Calculated properties

- gas-phase reaction LaCp2(CF3) → LaCp2 + CF3: a collision-limit estimate on CCSD(T)//PBE0-D3(BJ) (remark: not checked against measurements; a large T1 diagnostic) log10 k_∞ (s⁻¹), upper bound, 200 °C -19.1, log10 k_∞ (s⁻¹), upper bound, 300 °C -12.4, log10 k_∞ (s⁻¹), upper bound, 400 °C -7.7
- substitutional N on an O site near the amorphous Al₂O₃/amorphous InGaZn₄O₇ interface, 0.3 Å into the amorphous Al2O3 from interface 1, at a site bonded to 1 Al + 1 Ga + 2 Zn, Fermi level at the VBM of amorphous InGaZn4O7, against N2 molecules and O2 molecules: HISS (remark: one site in one model; includes a wider rearrangement of the stack; not converged with the cell's size; an unsure charge correction; not checked against measurements) formation energy of the defect with charge q = +5 -2.79 eV
- alpha-quartz O₂Si, Hf-on-Si substitution neighboring a S-on-O substitution, in its lowest form at each charge: r2SCAN (remark: not checked against measurements) defect relaxation volume for q = 0 40.6 Å³, slope of the defect formation energy versus biaxial strain in the (001) plane (tensile positive) for charge state 0 -176 meV/%, dE_f/dε for uniaxial stress ∥ [100] (ε > 0 in tension, q = 0, min. over orientations) -119 meV/%, strain derivative of the defect formation energy for uniaxial stress along [100] (tensile strain positive), charge state 0, maximum over defect orientations 9 meV/%
- (110) surface of ZnF₂, reaction Zn(dmae)* + F* → Zn vacancy + ZnF(dmae)(g) (dmae = 2-dimethylaminoethoxide) at a top Zn atom (originally bonded to 5 F), 1.65 nm² cell: rev-vdW-DF2//r2SCAN+rVV10 (remark: not checked against measurements) energy required for desorption of the etch product 3.91 eV
- H-decorated C_O defect in the near-interface region of a-Al₂O₃ on bixbyite In₂O₃(001), 0.4 Å into the amorphous Al2O3 from interface 1: r2SCAN (remark: one site in one model; a metastable level in HSE06; the passivant doesn't stay bonded at the defect; a nearby site is lower; a lower state of another sort isn't counted; includes a wider rearrangement of the stack; an unsure charge correction; its depth differs with its charge; the same calculation in HSE06 missed its lab check) position of the +7/+6 defect level above the bixbyite In₂O₃ valence band maximum 1.18 eV
- amorphous In-Ga-Zn oxide (In:Ga:Zn = 1:4:1), hydroxyl's O at interstitial H (charge +1): r2SCAN ΔSCF (remark: a learned potential made the glass; some sites include a lasting rearrangement of the glass) 1σ scatter in ΔE_B(O 1s) over 32 sites 0.36 eV
- hydroxylated (0001) surface of α-Al₂O₃ with a bridging OH density of 15.3 nm⁻², N atom (in a molecule with no bond to the surface; bonded to 2 H and C; accepting an H bond from O) of intact adsorbed (3-aminopropyl)triethoxysilane, coverage 0.73 per nm²: PBEsol ΔSCF on r2SCAN+rVV10 geometries (remark: its lab check passed, but had no case like this) N 1s BE (vs. E_vac of the adsorbate-free surface, one-point calibration to experiment) 403.86 eV
- cubic AsB (space group F4̄3m, #216), K interstitial, in the lowest form on its migration path: r2SCAN (remark: not checked against measurements) relaxation volume in charge state +1 with the Fermi level at the valence band maximum 31.8 Å³, charge-state +1 relaxation volume, Fermi level pinned to the conduction band edge 30.7 Å³